First-principles data

formula  system  method  remark  result
amorphous SiO2 with 4.1 OH per nm²  reaction O-H* + MoOCl4 → O-MoOCl3* + HCl at a full inhibitor layer of (dimethylamino)trimethylsilane (bound by SiMe3(NMe2) + H* → SiC3H9* + C2H7N; 2.8 per nm²), less one molecule per cell,, 1.45 nm² cell, gas at 10 Pa  transition-state theory on optB88-vdW//r2SCAN+rVV10  not checked against measurements; one patch of a glass that a learned potential made; the slab has a lower form; with estimated vibrations  Arrhenius activation energy of the reaction from the adsorbed state (400 °C) 0.88 eV; log10 of the rate constant of the reaction from the adsorbed state in s⁻¹ (400 °C) 5.8; log10 of the reverse rate constant in s⁻¹ (400 °C) 9.3; log10 of the reaction probability per collision (400 °C) -5.8
amorphous Si3N4 with 4.3×10¹⁴ cm⁻² NH2 and 4.3×10¹⁴ cm⁻² NH  reaction N-H* + HfCl4 → N-HfCl3* + HCl at a full inhibitor layer of hexafluoroacetylacetone (enol) (bound by Hhfac + NH2* → C5HO2F6* + NH3; 1.7 per nm²), supercell area 1.16 nm², p_gas = 10 Pa  transition-state theory on rev-vdW-DF2//r2SCAN+rVV10  not checked against measurements; its edge-sharing tetrahedra may be unusually reactive; one patch of a glass that a learned potential made; the slab has a lower form; with estimated vibrations  Arrhenius activation energy of the reaction from the adsorbed state (250 °C) 1.61 eV; log10 of the rate constant of the reaction from the adsorbed state in s⁻¹ (250 °C) -2.4; log10 of the reverse rate constant in s⁻¹ (250 °C) 9.9; log10 of the reaction probability per collision (250 °C) -15.8
a-HfO2 with a surface OH coverage of 6.7 per nm²  reaction O-H* + MoCl5 → O-MoCl4* + HCl at a full inhibitor layer of (dimethylamino)trimethylsilane (bound by SiMe3(NMe2) + H* → SiC3H9* + C2H7N; 2.5 per nm²), supercell area 1.19 nm², p_gas = 10 Pa  transition-state theory on r2SCAN+rVV10  not checked against measurements; from a constrained structure, not a true saddle; one patch of a glass that a learned potential made; with estimated vibrations  Arrhenius activation energy of the reaction from the adsorbed state (400 °C) 0.56 eV; log10 of the prefactor of the reaction from the adsorbed state in s⁻¹ (400 °C) 10.7; log10 of the rate constant of the reaction from the adsorbed state in s⁻¹ (400 °C) 6.5; log10 of the reaction probability per collision (400 °C) -5.6
Ru(0001), with a full layer of H in fcc hollows  reaction HfCl4 → HfCl3* + Cl*, 1.01 nm² cell, gas at 10 Pa  transition-state theory on optB88-vdW//r2SCAN+rVV10  r2SCAN+rVV10 missed its lab check on sticking probabilities; another reaction may be faster  Arrhenius activation energy of the reaction from the adsorbed state (250 °C) 1.14 eV; log10 of the rate constant of the reaction from the adsorbed state in s⁻¹ (250 °C) 0.8; log10 of the reverse rate constant in s⁻¹ (250 °C) 6.6; log10 of the forward rate per site in s⁻¹, ignoring the reverse reaction (250 °C) -7.0
amorphous Al2O3 with 7.2 OH per nm²  reaction [C6H6N]* + Mo(MeCp)(CO)2(NO) → [C6H6N]Mo(MeCp)(CO)(NO)* + CO (Mo(MeCp)(CO)2(NO) = dicarbonyl(methylcyclopentadienyl)(nitrosyl)molybdenum) at a full inhibitor layer of aniline (bound by aniline + OH* → C6H6N* + H2O; 4.5 per nm²), 1.11 nm² cell, gas at 10 Pa  transition-state theory on r2SCAN+rVV10  not checked against measurements; from a constrained structure, not a true saddle; one patch of a glass that a learned potential made; the slab has a lower form; with estimated vibrations  Arrhenius activation energy of the reaction from the adsorbed state (250 °C) 4.76 eV; log10 of the prefactor of the reaction from the adsorbed state in s⁻¹ (250 °C) 11.3; log10 of the rate constant of the reaction from the adsorbed state in s⁻¹ (250 °C) -34.5; log10 of the reaction probability per collision (250 °C) -47.8
clean W(110) surface  reaction Hf(OtBu)4 → C16H35HfO4* + H* (by C-H scission; Hf(OtBu)4 = tetrakis(tert-butoxo)hafnium), supercell area 1.48 nm², p_gas = 10 Pa  transition-state theory on rev-vdW-DF2//r2SCAN+rVV10  this method missed its lab check on sticking probabilities  Arrhenius activation energy of the reaction from the adsorbed state (250 °C) 0.34 eV; log10 of the rate constant of the reaction from the adsorbed state in s⁻¹ (250 °C) 10.0; log10 of the reverse rate constant in s⁻¹ (250 °C) 4.1; log10 of the reaction probability per collision (250 °C) 0.0
clean Cu(111) surface  reaction HfCl4 → HfCl3* + Cl* at a full inhibitor layer of ethanol (bound by EtOH → C2H5O* + ½ H2; 4.7 per nm²), less one molecule per cell,, supercell area 1.48 nm², p_gas = 10 Pa  transition-state theory on rev-vdW-DF2//r2SCAN+rVV10  not checked against measurements; includes a rearrangement of the surface; the inhibitors move aside, over an unknown barrier; with estimated vibrations  Arrhenius activation energy of the reaction from the adsorbed state (250 °C) 0.45 eV; log10 of the rate constant of the reaction from the adsorbed state in s⁻¹ (250 °C) 8.8; log10 of the forward rate per site in s⁻¹, ignoring the reverse reaction (250 °C) 4.1
clean Mo(110) surface  reaction hexyne → C6H9* + H* (by C-H scission; hexyne = 3-hexyne), supercell area 1.12 nm², p_gas = 10 Pa  transition-state theory on optB88-vdW//r2SCAN+rVV10  r2SCAN+rVV10 missed its lab check on sticking probabilities  Arrhenius activation energy of the reaction from the adsorbed state (250 °C) 0.42 eV; log10 of the rate constant of the reaction from the adsorbed state in s⁻¹ (250 °C) 9.1; log10 of the reverse rate constant in s⁻¹ (250 °C) 7.8; log10 of the reaction probability per collision (250 °C) 0.0
bare TiN(100)  reaction Ru(chd)(CO)3 → C9H7O3Ru* + H* (by C-H scission, on the surface's metal atoms; Ru(chd)(CO)3 = tricarbonyl(1,3-cyclohexadiene)ruthenium) at a full inhibitor layer of butanal (bound by butanal → C4H7O* + ½ H2; 5.6 per nm²), less one molecule per cell,, 1.78 nm² cell, gas at 10 Pa  transition-state theory on rev-vdW-DF2//r2SCAN+rVV10  not checked against measurements; its electronic state is in doubt; with estimated vibrations  Arrhenius activation energy of the reaction from the adsorbed state (250 °C) 2.19 eV; log10 of the rate constant of the reaction from the adsorbed state in s⁻¹ (250 °C) -8.8; log10 of the reaction probability per collision (250 °C) -23.5